First-principles data

At the LAK on r²SCAN geometries level, an In atom (with a share of the trapped electrons; neighbours O at 2.14, 2.16, 2.21 and 2.26 Å; nearest metal In at 3.22 Å; 2.03 Å from the defect) at an O vacancy with one H 4.4 Å away (charge -1; as H on metal; the missing O was bonded to 2 In and 2 Zn; the metals nearest to the vacant site are In at 1.8 Å, In at 2.0 Å, Zn at 2.2 Å, Zn at 3.2 Å and In at 3.5 Å) in In-Zn-O in the amorphous phase (In:Zn at. ratio 2:1) (remark: such values missed their lab check, which had only other elements; a learned potential made the glass; the structure isn't a minimum in HSE06; it may ionize in a larger cell; metals trap two of the electrons, and in HSE06 such forms are almost never as stable as charge +1) shows a ¹¹⁵In quadrupolar coupling constant C_Q of 203 MHz and a quadrupolar asymmetry of 0.68.

At the r²SCAN level, an In atom (bonded to 4 O; to 5 O without the defect; 1.98 Å from the defect) at an O vacancy (charge 0; the missing O was bonded to 3 In; nearest metals In at 1.7 Å, In at 2.0 Å, In at 2.3 Å, Ga at 3.0 Å and Ga at 3.5 Å) in amorphous phase of In-Ga-Zn-O with 3:2:1 cation stoichiometry (remark: such values missed their lab check, which had only other elements; a learned potential made the glass; the sign means little, as η is near 1) shows a ¹¹⁵In quadrupolar coupling constant C_Q of -122 MHz and a quadrupolar asymmetry of 0.96.

At the LAK on r²SCAN geometries level, an In atom (bonded to 6 O; 3.01 Å from the defect) at interstitial H (charge +1; as a hydroxyl; nearest metals Zn at 2.3 Å, Zn at 2.5 Å, Ga at 2.7 Å, Ga at 3.0 Å and In at 3.0 Å) in InGaZnO₄ quenched into the amorphous state at 270 K ps⁻¹ (remark: such values missed their lab check, which had only other elements; a learned potential made the glass) shows a ¹¹⁵In quadrupolar coupling constant C_Q of -193 MHz.

According to HSE06 on r²SCAN geometries, an In atom (bonded to 5 O; 2.61 Å from the defect) at an O vacancy holding one H (charge +1; as H on metal; the missing O was bonded to 2 In and 1 Ga; nearest metals Ga at 1.7 Å, In at 2.4 Å, In at 2.6 Å, In at 3.3 Å and In at 3.6 Å) in amorphous phase of In-Ga-Zn-O with 4:1:1 cation stoichiometry (remark: such values missed their lab check, which had only other elements; a learned potential made the glass; the sign means little, as η is near 1) has a ¹¹⁵In quadrupolar coupling constant C_Q of -236 MHz.